DFT results

Task: estimate the r2SCAN+rVV10 result for silver indium telluride (P-4m2).
Answer: effective mass of holes in the a–b plane 0.41 mₑ and hole effective mass along c 0.52 mₑ

Q: What does r2SCAN+rVV10 give for C6H6BrN5 (P21)?
A: The compression modulus is 17 GPa.

Task: estimate the r2SCAN+rVV10 result for Th2Se3 (Pnma).
Answer: volume per atom 26.1 Å^3/atom

Q: What does r2SCAN+rVV10 give for C14H12F2N2O3 (P-1)?
A: The hole effective mass m_h* at 14° to the [1−10] axis is 9.5 mₑ.